First-principles data

DFT-r2SCAN gives Cd2Ge2Te3Se (R3m) an ε_∞ (r2SCAN) of 15.87.
DFT-HSE06 gives BeS2 (Pa-3) a formation energy from the elements of -0.49 eV per atom.
DFT-r2SCAN gives NH4AlGeO4 (Pna21) a formation energy from the elements of -1.53 eV per atom.
DFT-r2SCAN gives Sr3MgIrO6 (R-3c) a density ρ of 6.41 g/cm3, a formation energy ΔE_cp relative to the most competing phases of -6 meV per atom and a cohesive energy per atom of 5.34 eV per atom.
DFT-r2SCAN predicts that CoRh3O6 (R3) (temperature: 300) has a largest principal value of the r2SCAN BTE lattice thermal conductivity tensor at 300 K of 53.90 W/m-K, a lattice contribution to the thermal conductivity at 300 K (directional average, single isotope per element, r2SCAN + BTE) of 52.86 W/m-K, a four-phonon (4ph) share of scattering among the phonons responsible for heat transport at 300 K from the Peierls–Boltzmann equation in r2SCAN of 1.0 %, a mean free path above which phonons carry half of the heat at 300 K (Boltzmann transport, r²SCAN) of 179.0 nm, a r2SCAN-BTE κ_l ∥ a at 300 K of 52.30 W/m-K and a κ_L along b at 300 K (r2SCAN, phonon BTE) of 52.30 W/m-K.
Boltzmann equation in the hybrid HSE06 predicts that gallium nitride (GaN) (temperature: 300) has an average lattice thermal conductivity at 300 K (HSE06) of 235.1 W/m-K, a smallest principal value of the HSE06 BTE lattice thermal conductivity tensor at 300 K of 231.85 W/m-K, a HSE06 Boltzmann-transport lattice thermal conductivity anisotropy (highest/lowest direction) at 300 K of 1.02, a mean relative phonon linewidth at 300 K (BTE, HSE06) of 0.18 % and a relative coherence contribution to the lattice thermal conductivity at 300 K (BTE, HSE06) of 0.02 %. In experiments on it, the thermal conductivity is 2 W/(cm K) (approximate).
DFT-HSE06 predicts that Gd3ScO6 (P21/c) has a calculated smallest direct band-gap energy E_g,dir of 6.16 eV and a calculated SOC-corrected band gap of 6.11 eV.
HSE06 with spin-orbit coupling gives GaH2P3O10·2H2O (P2/c) a valley splitting Δ_v of the valence band edge at the HSE06 level of 0.000 meV.
DFT-r2SCAN predicts that HfZrNbAl (Amm2) has a shear modulus G of 46 GPa and a Young's modulus of elasticity of 122 GPa.
Boltzmann equation in PET-MAD, on a structure that the potential relaxed and DFT didn't gives KBaYWO6 (F-43m) (temperature: 300) an orientationally averaged κ_ph at T = 300 K from the BTE with MLIP force constants of 3.72 W/m-K, a maximum directional lattice thermal conductivity κ_lat at T = 300 K (BTE with MLIP force constants) of 3.72 W/m-K, a MLIP-BTE phonon thermal conductivity at 300 K, minimised over all directions of 3.72 W/m-K, a κ_ph anisotropy ratio (max/min, 300 K, MLFF + BTE) of 1.00, an isotropic average of κ_l at 300 K in the absence of isotopic disorder (MLFF-based Boltzmann transport calculation) of 3.73 W/m-K and an average phonon linewidth-to-frequency ratio at 300 K from the Boltzmann transport equation with a machine-learned interatomic potential of 2.81 %.
r²SCAN+rVV10 predicts that a (10-1)-oriented Ga3OCl5 surface (P21/c) (remark: perhaps lowered by a distortion) has a surface formation energy of 0.15 J/m^2.
r²SCAN+rVV10 gives silver indium telluride (AgInTe2) (Pna21) a magnetic moment per atom of 0.00 μ_B/atom.
r²SCAN+U gives Au3Cr7O12 (P63/mcm) (remark: the magnetic order is undecided) a largest atomic magnetic moment of 2.44 Bohr magnetons, a saturation magnetisation μ_0M_s of 0.00 T and a lowest energy among non-FM spin configurations, referenced to FM of -48 meV per magnetic atom.
DFT-r2SCAN gives Y2MoRuB4 (Pmn21) a mean atomic volume of 12.8 Å^3/atom.
DFT-r2SCAN gives the (110) surface of Zn4Te3S (Pmn21) a surface formation energy of 0.29 J/m^2.
r²SCAN+DMFT at 600 K with a fixed double counting predicts that MnAu7 (Fm-3m) (double counting: fixed, bands: r2scan, kelvin: 600) has a sensitivity of the electrical resistivity to a factor-of-ten decrease in the assumed scattering rate of 42 % and a κ_e(600 K) from paramagnetic DMFT of 37.1 W/m-K.
r²SCAN+rVV10 gives Ge8Se7S (P-1) a shear modulus G of 20 GPa and a Young's modulus of elasticity of 50 GPa.
DFT-r2SCAN predicts that Sr2LuS3 (P-3m1) has a reflectance contrast between polarisations at 633 nm of 27 points, a ⟨ε_2^inter⟩ (λ = 800–2500 nm) of 7.4, a spectrally averaged (700–1350 nm) volume-normalised absorption of a small nanosphere in water of 32.5 μm² per μm³ and a spectrally averaged (400–700 nm) volume-normalised absorption of a small nanosphere in water of 7.8 μm² per μm³.
PBEsol+U predicts that KBa7Fe2Ti3Nb3O24 (R3m) (remark: without LO-TO splitting) has a highest-frequency Γ mode without LO–TO splitting of 797 cm-1.
DFT-r2SCAN gives YFeCoSi2 (I-4m2) a mean atomic volume of 14.7 Å^3/atom.
G0W0@r²SCAN predicts that tetragonal rhenium disilicide has a τ_e at 2 eV (G₀W₀) of 6.6 fs, an electron IMFP at 2 eV (G0W0) of 4.3 nm, an electron IMFP at 5 eV (G0W0) of 2.3 nm, a G0W0 quasiparticle lifetime of holes 2 eV below the Fermi level of 14.5 fs and a hole IMFP at 2 eV (G0W0) of 7.5 nm.
DFT-r2SCAN predicts that Li10Au3Zn4GaAl2As10 (C222) has an ε_∞ (r2SCAN) of 12.68.
DFT-r2SCAN gives SrYbHf2O6 (Pmn21) a B_0 of 171 GPa.
r²SCAN+rVV10 predicts that BaSnN2 (R-3m) has a B_0 of 130 GPa.
r²SCAN+rVV10 predicts that Pb4PoTe3 (Pm-3m) has a mean atomic volume of 34.7 Å^3/atom.
DFT-r2SCAN predicts that In3SnN4 (P-43m) has a shear modulus G of 49 GPa and a Young's modulus of elasticity of 131 GPa.
strained cells' levels (r²SCAN, without spin-orbit coupling) gives Ba3LaBi3 (R3c) (temperature: 900, bands: hse06, carriers: holes, doping: 19) a valence-band deformation potential of 1.4 eV.
DFT-r2SCAN predicts that Cs4MgBi2 (P21/c) has a magnetic moment per atom of 0.00 μ_B/atom.
r²SCAN, for the best-conducting or the mean polarisation gives Sc3Se4 (Cmmm) a lowest plasmon excitation energy (polarization-averaged or polarized along the best-conducting direction) of 1.19 eV.
HSEsol gives chalcopyrite BeCN2 (I-42d) a calculated band gap of 5.08 eV.
DFT-r2SCAN predicts that Sc3ZrS4 (Pm-3m) has a density ρ of 4.15 g/cm3, a formation energy ΔE_cp relative to the most competing phases of 92 meV per atom and a DOS(E_F) of 0.56 per eV per atom.
optB86b-vdW gives AuI (P4/nmm) a magnetic moment per atom of 0.00 μ_B/atom.